Computed values

Task: estimate the r2SCAN result for PuRh$_{2}$Si$_{2}$ (No. 139).
Answer: ⟨ε$_{2}$^inter⟩ (800–2500 nm) 40

Q: What does r2SCAN give for CoRhIr (No. 156)?
A: The ⟨ε$_{2}$^inter⟩ (800–2500 nm) is 93.

Task: estimate the r2SCAN result for Rh$_{3}$Se$_{2}$ (No. 15).
Answer: ⟨ε$_{2}$^inter⟩ (800–2500 nm) 40

Task: estimate the r²SCAN+rVV10 result for La$_{4}$IrS$_{3}$ (No. 65).
Answer: ⟨ε$_{2}$^inter⟩ (800–2500 nm) 14

Task: estimate the r2SCAN result for MgZrIn2 (Cmmm).
Answer: ⟨ε$_{2}$^inter⟩ (800–2500 nm) 33

Q: What does r2SCAN give for Sr3Ga3Al (C2/m)?
A: The ⟨ε$_{2}$^inter⟩ (800–2500 nm) is 24.

Q: What does r2SCAN give for TaIrCu (No. 44)?
A: The ⟨ε$_{2}$^inter⟩ (800–2500 nm) is 19.

Task: estimate the r²SCAN+rVV10 result for La$_{8}$IrSe$_{4}$S$_{3}$ (No. 166).
Answer: ⟨ε$_{2}$^inter⟩ (800–2500 nm) 25

Task: estimate the r2SCAN result for Hf2FeRh (P4/mmm).
Answer: ⟨ε$_{2}$^inter⟩ (800–2500 nm) 30

Q: What does r2SCAN give for Zr$_{2}$NiPt (No. 11)?
A: The ⟨ε$_{2}$^inter⟩ (800–2500 nm) is 44.

Q: What does r2SCAN give for Sc2VC2 (C2/c)?
A: The ⟨ε$_{2}$^inter⟩ (800–2500 nm) is 24.

Q: What does r2SCAN give for ordered Mg$_{0.75}$Zn$_{0.25}$Pd$_{3}$ (No. 123)?
A: The ⟨ε$_{2}$^inter⟩ (800–2500 nm) is 34.

Task: estimate the r2SCAN result for Ba$_{2}$MoN$_{3}$ (No. 64).
Answer: ⟨ε$_{2}$^inter⟩ (800–2500 nm) 8.3

Task: estimate the r2SCAN result for CaMg$_{4}$Pd$_{15}$ (No. 123).
Answer: ⟨ε$_{2}$^inter⟩ (800–2500 nm) 33

Q: What does r2SCAN give for Zr$_{2}$RuB$_{6}$ (No. 55)?
A: The ⟨ε$_{2}$^inter⟩ (800–2500 nm) is 42.

Q: What does r²SCAN+rVV10 give for La$_{4}$Bi$_{2}$AsN$_{2}$ (No. 12)?
A: The ⟨ε$_{2}$^inter⟩ (800–2500 nm) is 4.3.